Calculated properties

crystal  space group  case  method  remark  magnetization M [μB per atom]
Mn2IrCo  C2/m  -  LDA (VWN)  not the ground state; doubtful  0.00
SrCaRu2O6  Imm2  +2% uniaxial strain along [100]  PBEsol  -  0.35